LDA run on orthorhombic ordered Ga0.2Al0.8P (#44), under uniaxial strain of -1% in the [010] direction finished: hole mass (harmonic mean over directions) = 0.308 m_e